Y3Co2Zn (No. 123); HSE06 (remark: without LO-TO splitting); highest Γ-point phonon frequency: 173 cm^-1